Calculated properties

formula; system; method; remark; result
TiCl(NH2)2 + Cl⁻ channel of DEA to gaseous TiCl2(NH2)2; -; ωB97M-V//ωB97X-D3(BJ); "not checked against measurements; unsure, as CCSD(T) disagrees"; 0 K thermochemical threshold energy 0.49 eV
amorphous Al2O3 with 7.2 OH/nm²; "W(CO)6 adsorbed on a full inhibitor layer of aniline (bound by aniline + OH* → C6H6N* + H2O; 4.5 per nm²), 1.11 nm² surface unit cell, gas-phase pressure of 10 Pa"; transition-state theory on rev-vdW-DF2//r²SCAN+rVV10; "not checked against measurements; one patch of a glass that a learned potential made; the slab has a lower form; with estimated vibrations"; log10 of the equilibrium fractional coverage by the intact molecule at 250 °C, ignoring reactions -10.6